Computed values

amorphous In-Ga oxide (In:Ga = 1:5), Ga atom (bonded to 5 O; 3.76 Å from the defect) at interstitial H (charge +1; as a hydroxyl; nearest metals Ga at 2.3 Å, In at 2.6 Å, Ga at 2.7 Å, In at 2.9 Å and In at 2.9 Å) by DFT (r2SCAN) (remark: such values missed their lab check; a learned potential made the glass) => quadrupole coupling C_Q of ⁷¹Ga 21.8 MHz, field-gradient asymmetry η 0.59
rutile MgF2 in P42/mnm, P on Mg's site, in the growth that favours it most, with chemical potentials relative to the elements of 0 eV for P and -4.81 eV for Mg by r2SCAN with HSE06 band edges (remark: an unsure finite-size correction; not checked against measurements) => formation energy with Fermi level at valence band top (charge -4) 37.69 eV, formation energy with Fermi level at valence band top (charge -5) 47.49 eV
CH3CH(CH3)OH* → CH3CH(CH3)O* + H* on Rh(111) with 1.3 hfac ligands per nm² preadsorbed, 1.57 nm² cell, hfac: hexafluoroacetylacetonate by rev-vdW-DF2 (remark: this method missed its lab check on clean surfaces' barriers; the barrier may be too high, as the path starts above the reactants' lowest state) => activation barrier from the adsorbed reactant 1.15 eV
C in Fd-3m, Mn on C's site, charge 0, spin 1/2, about D2d symmetry, nucleus: C with 4 C at 1.51 to 1.55 Å, 2.55 Å from the atom with the most spin, mean of 4 alike by r2SCAN on HSE06 geometries (remark: in a test radical the isotropic part was over 25% off the all-electron value) => isotropic ¹³C hyperfine coupling a 27.7 MHz, axial ¹³C hyperfine coupling b (A∥ = a + 2b) 2.61 MHz
rock salt magnesium oxide, N_O-F_O associate, charge +1, spin 1/2, about C2 symmetry, nucleus: Mg with 5 O at 2.05 to 2.11 Å and 1 N at 2.17 Å, 2.17 Å from the atom with the most spin, mean of 2 alike by hybrid DFT (HSE06) (remark: the isotropic part lacks core polarization) => principal ²⁵Mg hyperfine value (smallest in size) -2.70 MHz, principal ²⁵Mg hyperfine value (middle in size) -2.71 MHz, principal ²⁵Mg hyperfine value (largest in size) -8.04 MHz
In2O3 in the amorphous phase, In atom (with a share of the trapped electrons; neighbours O at 2.15, 2.18, 2.19 and 2.32 Å; nearest metal In at 2.88 Å; 2.01 Å from the defect) at an O vacancy (charge 0; the missing O was bonded to 3 In; nearest metals In at 1.8 Å, In at 2.0 Å, In at 2.6 Å, In at 3.5 Å and In at 3.8 Å) by HSE06 ΔSCF on r2SCAN geometries (remark: not checked against measurements; a learned potential made the glass; the structure isn't a minimum in HSE06) => core-level In 3d binding-energy shift (relative to its element's mean in the defect-free film) -0.14 eV
hafnon (hafnium silicate), Si_Hf-Al_Si associate, charge -2, spin 1/2, about C1 symmetry, nucleus: O with 1 Si at 1.59 Å and 1 Hf at 2.07 Å, 2.75 Å from the atom with the most spin by r2SCAN on HSE06 geometries => quadrupole coupling eQVzz/h of ¹⁷O -2.57 MHz, net spin on the atom (in its Voronoi cell) 0.048 electrons
amorphous In-Ga-Zn-O (In:Ga:Zn = 2:3:1), O atom (of those within 4 Å) whose 1s level changes most at an O vacancy (charge 0) by r2SCAN with a full core hole (remark: such values missed their lab check; a learned potential made the glass; some sites may ionize in a larger cell; some sites include a lasting rearrangement of the glass) => scatter (1σ) of the shift of the centroid of the O K-edge absorption (over 32 sites) 0.28 eV, shift of the centroid of the O K-edge absorption (relative to the same atom without the defect, mean over the 6 sites where it's bonded to 2 In and 1 Ga) -0.01 eV, shift of the centroid of the O K-edge absorption (relative to the same atom without the defect, mean over the 3 sites where it's bonded to 2 In, 1 Ga and 1 Zn) 0.06 eV, shift of the centroid of the O K-edge absorption (relative to the same atom without the defect, mean over the 3 sites where it's bonded to 3 In and 1 Zn) -0.04 eV, shift of the centroid of the O K-edge absorption (relative to the same atom without the defect, mean over the 5 sites where it's bonded to 1 In and 2 Ga) -0.06 eV, shift of the centroid of the O K-edge absorption (relative to the same atom without the defect, mean over the 4 sites where it's bonded to 1 In, 1 Ga and 1 Zn) -0.08 eV
gas-phase dissociation ReO(NMe2)⁺ → ReO + NMe2⁺ (rearranged) by ωB97M-V//ωB97X-D3(BJ) (remark: not checked against measurements; a ground state's spin is unsure; lacks the spin-orbit correction) => dissociation energy at 0 K 2.23 eV
Co(CO)3(NO) adsorbed on Al/Co-terminated CoAl(110) precovered with 2.2 CH3CH(CH2)CH3 per nm², 0.91 nm² cell by rev-vdW-DF2 (remark: an adsorbed state may be short-lived; it may split as it lands) => net Bader charge on the adsorbate -1.84 e, work function change on adsorption 0.59 eV, highest harmonic wavenumber of the adsorbate 1991 cm-1
CH3CH2I(ads) → CH3CHI(ads) + H(ads) on MeCp-covered Ir(111) (1.9 MeCp/nm²), lateral cell area: 1.61 nm² by r2SCAN+rVV10//rev-vdW-DF2 (remark: the same calculation in rev-vdW-DF2 missed its lab check on clean surfaces' barriers; the barrier may be too high, as the path starts above the reactants' lowest state; any barrier to entering the layer is left out) => energy of the transition state relative to the gas-phase reactant -0.15 eV
perovskite BaTiO3 with 2 Er for Ti and 1 O vacancy in 8 formula units, lowest arrangement found, stress-free, space group P1, pseudocubic axes a ≤ b ≤ c by DFT-LDA (remark: the same calculation in PBEsol on the r2SCAN+rVV10 structure missed its lab check) => optical permittivity along a 5.26, optical permittivity along b 5.27, optical permittivity along c 5.09
CuAl2 (copper dialuminide) in I4/mcm, random distribution of Cl on the Al sublattice, 4% of Al sites, equivalent to 2.9 per 100 total lattice sites by DFT (PBEsol) (remark: many defects may have changed form on relaxing) => density of states at the Fermi level 0.32 states/(eV atom)
amorphous In-Ga-Zn-O (In:Ga:Zn = 10:1:1), In atom (bonded to 5 O; to 6 O without the defect; 2.37 Å from the defect) at an O vacancy (charge +2; the missing O was bonded to 4 In; nearest metals In at 2.2 Å, In at 2.4 Å, In at 2.7 Å, In at 2.8 Å and In at 3.5 Å) by DFT (r2SCAN) (remark: such values missed their lab check, which had only other elements; a learned potential made the glass; the sign means little, as η is near 1) => quadrupole coupling C_Q of ¹¹⁵In 165 MHz, field-gradient asymmetry η 0.94
Si(111)-2×2 with adatoms plus rest atoms, clean, C atom (in C2H6Al; bonded to 3 H and Al; one of 2 alike) of reacted AlMe3 (split into C2H6Al (on Si) and CH3 (on Si)), surface coverage 0.65 nm⁻² by r2SCAN+rVV10 (remark: the real surface's full reconstruction is left out; other products may be lower) => shortest bond length C-H 1.09 Å, longest bond length C-H 1.10 Å, bond length C-Al 1.97 Å, height above the adsorbate-free surface's top heavy atom 2.1 Å
InGaZnO4 (IGZO) in P2/m, F_i-F_O associate, ordered cation arrangement, O site bonded to 2 Ga and 2 Zn at 1.99 Å on average, net magnetization 1 μB (q = +1), 0 μB (q = 0) by DFT (r2SCAN) (remark: one charge would lose its carrier to a band; from an extrapolated curve; such values missed their lab check) => relaxation energy (charge +1, from the geometry of charge 0) 0.32 eV, Huang Rhys factor (charge +1, from the geometry of charge 0) 8.5
perovskite SrTiO3 with 1 Sr replaced by Ca and 1 Ti by Zr in a supercell of 8 formula units, single quasirandom supercell with P1 symmetry at zero stress by HSE06 on r2SCAN+rVV10 geometries (remark: not checked against measurements) => calculated band gap 3.76 eV
aqueous cleavage of the Si-O bond of Si(OH)3-OPO(OH)2 (a cluster model of phosphosilicate glass) by two HF, 1 M pre-complexed etchant, +3 explicit H2O, associative route by PBE0-D3(BJ)/SMD//B3LYP-D4 (remark: this method missed its lab check; the change with temperature is unreliable) => log10 of the Eyring rate per bond in s⁻¹ (80 °C, 1 mol/L of preassociated etchant) 7.6
Sn atom dissolved interstitially in amorphous ZrO2, net charge +4, Fermi energy at midgap, cell average over ground-state sites by DD-PBE0 on r2SCAN geometries (remark: not checked against measurements; a learned potential made the glass) => solution energy (against a free Sn atom) -3.92 eV
adsorbed cobalt cluster of 6 atoms on clean RuAl(110), no reaction with the surface by RPBE (remark: the same calculation in r2SCAN+rVV10 missed its lab check) => energy of the heaped or upright form less the flat-lying form 0.55 eV
Ru solute atom in the [001]-tilt Σ5 (210) symmetric grain boundary of bcc W, one segregated atom for every 0.90 nm² of boundary by RPBE (remark: only its sign in r2SCAN was checked against measurements) => Rice-Wang change in the work of separation per solute atom (negative if embrittling) (solute at its most stable site on either fracture surface) -0.38 eV
HfZrO4 (HZO) in Pc, Ta_Hf-C_O associate, ordered alloy, ground-state structure in each charge state by DFT (r2SCAN) (remark: not checked against measurements) => relaxation volume (charge -3, Fermi level at the valence band top) 10.5 Å³, relaxation volume (charge -3, Fermi level at the conduction band bottom) 4.3 Å³, slope of the formation energy with tensile biaxial strain in the (001) plane (charge -3, Fermi level at the valence band top) -119 meV/%, slope of the formation energy with tensile strain under uniaxial stress along [100] (charge -3, Fermi level at the valence band top) 11 meV/%
amorphous In-Ga-Zn-O (In:Ga:Zn = 3:1:1), In atom (bonded to 6 O; 3.42 Å from the defect) at an O vacancy holding two H (charge 0; as two H on metals; the missing O was bonded to 1 In and 2 Ga; nearest metals Ga at 2.0 Å, Ga at 2.2 Å, In at 2.7 Å, In at 3.4 Å and In at 3.6 Å) by LAK on r2SCAN geometries (remark: such values missed their lab check, which had only other elements; a learned potential made the glass) => quadrupole coupling C_Q of ¹¹⁵In -275 MHz
the reaction chd* → cyclo[CH2CHCHCHCHCH]* + H* on Ru(0001) precovered with 2.9 PF3 per nm², 1.02 nm² cell, chd: 1,3-cyclohexadiene by r2SCAN+rVV10//rev-vdW-DF2 (remark: the same calculation in rev-vdW-DF2 missed its lab check on clean surfaces' barriers) => activation barrier from the adsorbed reactant 0.06 eV, energy of the transition state less that on the clean surface, both relative to the gas 0.11 eV
XeF2 adsorbed on hydroxylated β-Ga2O3(010), with 5.8 terminal OH and 5.8 bridging OH per nm², coverage 0.73 per nm², intact by rev-vdW-DF2//r2SCAN+rVV10 (remark: not checked against measurements; at best metastable, as a reacted form is lower in r2SCAN+rVV10) => adsorption energy (negative if bound) -0.58 eV
Mg3CdTe4 in P-43m, Bi_Mg defect, chemically ordered alloy by r2SCAN+rVV10 => unpaired electrons (charge +1) 0.0, unpaired electrons (charge 0) 1, unpaired electrons (charge -1) 0.0, local moment on the Bi atom (charge 0, in its PAW sphere) 0.47 μB
Y2Si2O7 glass, one triplet O2 molecule, deepest energy well in a single cell, centered 2.42 Å from the closest atom of the undisturbed matrix, with a closest O–O contact of 2.53 Å by r2SCAN+rVV10 (remark: not checked against measurements; a learned potential made the glass; the search can miss sites where the gas takes an electron or reacts) => solution energy (from the free gas, negative if bound) 0.21 eV, zero-point correction to the solution energy 0.05 eV
polar orthorhombic (Pca21) Hf0.5Zr0.5O2 with Mg on 3.12% of the cation sites and W on 3.12% of the cation sites, stress-free, one quasi-random Hf15Zr15MgWO64 cell, uniform polarization reversal with oxygen crossing the cation planes, through Pbcm by DFT (PBEsol) (remark: not checked against measurements) => switching barrier 149.5 meV per formula unit, energy of the reversed state relative to the start, with the dopants left in place 0.1 meV per formula unit, spontaneous polarization (half the charge switched along c) 68.3 μC/cm²
3C-SiC in F-43m, Sc on Si's site, 3C polytype, charge 0, spin 1/2, about C3v symmetry, nucleus: Si with 4 C at 1.88 to 1.89 Å, 3.3 Å from the atom with the most spin, mean of 3 alike by r2SCAN on HSE06 geometries (remark: the isotropic part lacks core polarization) => isotropic ²⁹Si hyperfine coupling a 3.22 MHz, axial ²⁹Si hyperfine coupling b (A∥ = a + 2b) -0.37 MHz
initially clean Cu(111) with 6.1 H atoms added per nm², recoil ejection of Cu from the surface, outward kick perpendicular to the surface on the Cu atom (9 Cu-Cu plus 2 Cu-H surface bonds, 0.94 Å below the top atom), 0.66 nm² supercell at 0 K by r2SCAN molecular dynamics (remark: this method missed its lab check on differences between elements' cohesive energies; may be off, as the trajectory didn't conserve energy well; it probably has to squeeze past another atom) => threshold recoil energy (at which the Cu leaves as CuH) 5.18 eV
amorphous In-Ga-Zn-O (In:Ga:Zn = 3:2:1), O atom (neighbours Ga at 1.87 Å (which has 5 O), In at 2.11 Å (6 O), In at 2.12 Å (6 O)), no defects, quench #7 by HSE06 ΔSCF on r2SCAN geometries (remark: not checked against measurements; a learned potential made the glass) => core-level O 1s binding-energy shift (relative to its element's mean in the defect-free film) -0.29 eV
AlN(10-10), with one OH on each top Al and one H on each top N, band of the symmetric Mo-O stretch of O bonded to Mo (one mode per cell) at the reacting site after the step O-H* + MoO2Cl2 → O-MoO2Cl* + HCl, 0.9 nm² cell by DFT (PBEsol) (remark: the product may have lower forms) => mean length of the stretching bonds 1.695 Å